Relaxed structures from a DFT study of PH3 adsorbed on fluorinated α-Al2O3(1-102), with 8.2 terminal F and 8.2 bridging F per nm²

They can include metastable forms and reference structures, such as a clean host or a free molecule. Learned potentials proposed many of the starting structures, and made any amorphous part.

A slab (Al60F40H3O70P), relaxed in r2SCAN+rVV10 with the first 60 atoms held:
174
Lattice="10.7983 0 0 0.6738 11.2722 0 0 0 29" pbc="T T F"
F 8.85 0.266 5
F 0.411 1.904 5.001
F 4.666 2.52 5.001
F 7.024 4.159 5.001
F 0.482 4.775 5.001
F 2.84 6.413 5.001
F 7.095 7.029 5
F 9.453 8.667 5.001
F 2.911 9.284 5.001
F 5.269 10.922 5.001
F 1.98 0.335 6.452
F 6.678 0.714 6.452
F 8.594 2.59 6.452
F 2.493 2.968 6.452
F 4.409 4.844 6.452
F 9.107 5.222 6.452
F 11.023 7.099 6.452
F 4.922 7.477 6.452
F 6.838 9.353 6.452
F 0.738 9.731 6.452
Al 8.525 0.551 6.565
Al 0.829 1.789 6.566
Al 4.34 2.805 6.566
Al 7.442 4.043 6.566
Al 10.954 5.06 6.566
Al 3.258 6.297 6.566
Al 6.769 7.314 6.565
Al 9.871 8.552 6.565
Al 2.585 9.569 6.565
Al 5.686 10.806 6.566
O 10.213 0.896 7.395
O 4.372 1.134 7.395
O 6.029 3.15 7.395
O 10.986 3.389 7.395
O 1.844 5.405 7.395
O 6.801 5.643 7.395
O 8.458 7.659 7.395
O 2.617 7.898 7.395
O 4.273 9.914 7.395
O 9.231 10.152 7.395
Al 2.865 0.33 8.176
Al 6.187 1.45 8.176
Al 9.479 2.585 8.176
Al 2.002 3.704 8.176
Al 5.295 4.839 8.176
Al 8.616 5.959 8.176
Al 1.11 7.094 8.176
Al 4.431 8.213 8.176
Al 7.724 9.348 8.176
Al 11.045 10.468 8.176
O 8.004 1.367 8.489
O 1.796 1.802 8.488
O 3.819 3.622 8.489
O 8.411 4.057 8.489
O 10.433 5.876 8.489
O 4.226 6.311 8.489
O 6.248 8.13 8.489
O 10.84 8.565 8.489
O 2.063 10.385 8.489
O 6.655 10.82 8.489
O 5.488 1.734 9.847
O 7.915 6.234 9.848
O 8.343 8.919 9.846
O 10.095 2.146 9.854
O 1.31 3.984 9.854
O 5.908 4.416 9.854
O 1.723 6.666 9.856
O 3.73 8.485 9.853
O 10.355 10.74 9.852
O 4.149 11.179 9.85
Al 8.59 0.926 10.189
Al 1.111 2.053 10.194
Al 4.404 3.191 10.194
Al 7.725 4.3 10.191
Al 11.016 5.439 10.192
Al 3.536 6.567 10.194
Al 6.827 7.69 10.192
Al 10.158 8.812 10.191
Al 2.652 9.944 10.193
Al 5.964 11.07 10.187
O 7.097 0.098 10.891
O 1.233 0.346 10.919
O 2.914 2.357 10.917
O 7.844 2.596 10.91
O 9.524 4.584 10.875
O 3.661 4.864 10.924
O 5.338 6.859 10.925
O 10.277 7.113 10.911
O 1.163 9.11 10.929
O 6.074 9.353 10.867
Al 3.047 0.65 11.627
Al 6.349 1.768 11.627
Al 9.648 2.893 11.632
Al 2.164 4.035 11.637
Al 5.475 5.155 11.639
Al 8.774 6.27 11.613
Al 4.612 8.531 11.647
Al 7.892 9.659 11.592
Al 11.213 10.777 11.635
Al 1.274 7.401 11.654
O 4.854 0.547 11.969
O 9.451 0.95 11.986
O 0.669 2.797 11.98
O 5.264 3.23 11.979
O 7.273 5.049 11.995
O 1.079 5.489 11.993
O 3.096 7.308 11.996
O 7.696 7.722 11.971
O 9.708 9.561 11.979
O 3.518 9.987 11.977
O 9.373 5.774 13.229
O 7.15 9.897 13.2
O 2.358 0.907 13.33
O 6.942 1.334 13.327
O 8.973 3.112 13.325
O 2.76 3.608 13.35
O 4.799 5.421 13.357
O 0.573 7.668 13.38
O 5.201 8.1 13.378
O 0.995 10.357 13.356
Al 5.511 0.063 13.628
Al 1.291 2.372 13.646
Al 2.823 10.278 13.64
Al 8.744 1.216 13.656
Al 4.585 3.508 13.654
Al 7.967 4.646 13.667
Al 11.103 5.76 13.659
Al 3.71 6.878 13.662
Al 7.072 8.097 13.666
Al 10.27 9.152 13.665
O 10.596 1.56 14.444
O 4.739 1.826 14.435
O 6.402 3.846 14.437
O 0.539 4.063 14.448
O 2.976 8.576 14.433
O 4.635 10.592 14.414
O 2.174 6.089 14.455
O 8.799 8.387 14.455
O 9.596 10.801 14.534
O 7.224 6.405 14.608
Al 3.342 0.918 15.23
Al 6.431 2.124 15.226
Al 9.927 3.135 15.229
Al 2.229 4.413 15.242
Al 5.755 5.431 15.23
Al 1.555 7.703 15.207
Al 4.688 8.929 15.209
Al 11.32 11.17 15.243
F 6.336 0.082 15.309
F 8.753 4.494 15.329
F 8.274 1.943 15.366
F 2.175 2.364 15.373
F 4.086 4.264 15.39
F 10.499 6.523 15.419
F 4.583 6.86 15.387
F 6.53 8.854 15.411
F 11.204 9.135 15.402
F 2.364 11 15.36
Al 8.719 6.934 15.69
Al 8.339 9.926 15.727
F 10.434 0.139 16.843
F 3.747 0.791 16.805
F 6.159 2.485 16.799
F 10.27 3.091 16.835
F 1.9 4.652 16.825
F 6.152 5.392 16.84
F 1.816 7.519 16.812
F 8.599 8.36 16.76
F 4.343 9.128 16.795
F 8.503 10.783 17.117
P 8.665 5.766 17.855
H 8.314 4.418 17.974
H 9.925 5.822 18.478
H 7.84 6.418 18.782

A slab (Al60F40H3O70P), relaxed in r2SCAN+rVV10 with the first 60 atoms held:
174
Lattice="10.7983 0 0 0.6738 11.2722 0 0 0 29" pbc="T T F"
F 8.85 0.266 5
F 0.411 1.904 5.001
F 4.666 2.52 5.001
F 7.024 4.159 5.001
F 0.482 4.775 5.001
F 2.84 6.413 5.001
F 7.095 7.029 5
F 9.453 8.667 5.001
F 2.911 9.284 5.001
F 5.269 10.922 5.001
F 1.98 0.335 6.452
F 6.678 0.714 6.452
F 8.594 2.59 6.452
F 2.493 2.968 6.452
F 4.409 4.844 6.452
F 9.107 5.222 6.452
F 11.023 7.099 6.452
F 4.922 7.477 6.452
F 6.838 9.353 6.452
F 0.738 9.731 6.452
Al 8.525 0.551 6.565
Al 0.829 1.789 6.566
Al 4.34 2.805 6.566
Al 7.442 4.043 6.566
Al 10.954 5.06 6.566
Al 3.258 6.297 6.566
Al 6.769 7.314 6.565
Al 9.871 8.552 6.565
Al 2.585 9.569 6.565
Al 5.686 10.806 6.566
O 10.213 0.896 7.395
O 4.372 1.134 7.395
O 6.029 3.15 7.395
O 10.986 3.389 7.395
O 1.844 5.405 7.395
O 6.801 5.643 7.395
O 8.458 7.659 7.395
O 2.617 7.898 7.395
O 4.273 9.914 7.395
O 9.231 10.152 7.395
Al 2.865 0.33 8.176
Al 6.187 1.45 8.176
Al 9.479 2.585 8.176
Al 2.002 3.704 8.176
Al 5.295 4.839 8.176
Al 8.616 5.959 8.176
Al 1.11 7.094 8.176
Al 4.431 8.213 8.176
Al 7.724 9.348 8.176
Al 11.045 10.468 8.176
O 8.004 1.367 8.489
O 1.796 1.802 8.488
O 3.819 3.622 8.489
O 8.411 4.057 8.489
O 10.433 5.876 8.489
O 4.226 6.311 8.489
O 6.248 8.13 8.489
O 10.84 8.565 8.489
O 2.063 10.385 8.489
O 6.655 10.82 8.489
O 5.907 4.411 9.85
O 7.921 6.236 9.85
O 5.492 1.727 9.851
O 10.093 2.157 9.851
O 1.308 3.981 9.852
O 1.724 6.665 9.851
O 3.737 8.489 9.851
O 8.337 8.921 9.85
O 10.351 10.744 9.851
O 4.152 11.175 9.851
Al 8.591 0.93 10.192
Al 1.108 2.051 10.192
Al 4.405 3.184 10.191
Al 7.722 4.305 10.191
Al 11.019 5.438 10.191
Al 3.538 6.56 10.192
Al 6.835 7.693 10.191
Al 10.152 8.814 10.191
Al 2.65 9.946 10.191
Al 5.967 11.069 10.191
O 7.099 0.093 10.911
O 1.231 0.346 10.913
O 2.914 2.348 10.914
O 7.845 2.601 10.914
O 9.528 4.6 10.906
O 3.659 4.855 10.913
O 5.343 6.857 10.913
O 10.274 7.11 10.91
O 1.159 9.111 10.912
O 6.089 9.364 10.912
Al 3.038 0.642 11.632
Al 6.353 1.765 11.632
Al 9.65 2.899 11.636
Al 2.167 4.021 11.635
Al 5.467 5.152 11.631
Al 8.783 6.274 11.629
Al 1.282 7.405 11.634
Al 4.599 8.528 11.636
Al 7.896 9.66 11.632
Al 11.211 10.783 11.634
O 4.852 0.536 11.975
O 9.451 0.969 11.977
O 0.666 2.794 11.979
O 5.265 3.221 11.974
O 7.279 5.045 11.972
O 1.082 5.477 11.979
O 3.097 7.3 11.979
O 7.697 7.73 11.975
O 9.71 9.554 11.976
O 3.512 9.984 11.976
O 2.35 0.893 13.332
O 6.942 1.329 13.333
O 8.966 3.152 13.343
O 2.753 3.587 13.339
O 4.777 5.403 13.332
O 9.37 5.826 13.317
O 0.594 7.657 13.333
O 5.188 8.092 13.34
O 7.209 9.91 13.331
O 1 10.345 13.335
Al 5.469 0.106 13.648
Al 4.573 3.5 13.648
Al 7.901 4.631 13.647
Al 2.815 10.263 13.649
Al 8.757 1.245 13.652
Al 1.28 2.359 13.651
Al 0.372 5.759 13.651
Al 3.71 6.871 13.653
Al 7.01 8.006 13.653
Al 10.32 9.124 13.651
O 10.571 1.56 14.43
O 4.731 1.8 14.431
O 6.393 3.816 14.429
O 0.544 4.061 14.449
O 2.196 6.073 14.443
O 7.163 6.304 14.434
O 8.816 8.323 14.441
O 2.976 8.561 14.436
O 4.633 10.579 14.431
O 9.589 10.817 14.435
Al 3.321 0.905 15.258
Al 6.419 2.146 15.254
Al 9.931 3.165 15.262
Al 2.238 4.399 15.253
Al 5.749 5.411 15.258
Al 8.827 6.663 15.33
Al 1.563 7.674 15.263
Al 4.668 8.91 15.254
Al 8.178 9.922 15.27
Al 11.277 11.164 15.259
F 6.349 0.105 15.367
F 8.264 1.983 15.372
F 2.166 2.352 15.368
F 4.092 4.236 15.364
F 8.786 4.633 15.391
F 10.664 6.517 15.37
F 4.598 6.862 15.375
F 6.511 8.759 15.372
F 11.212 9.122 15.373
F 2.328 10.999 15.368
F 10.3 0.144 16.835
F 3.731 0.787 16.825
F 6.099 2.421 16.823
F 10.345 2.955 16.821
F 1.982 4.635 16.84
F 6.167 5.279 16.824
F 8.309 7.104 16.808
F 1.956 7.541 16.835
F 4.334 9.178 16.821
F 8.598 9.858 16.837
P 10.188 5.512 18.511
H 9.054 4.948 19.145
H 0.335 4.759 19.243
H 10.23 6.648 19.356
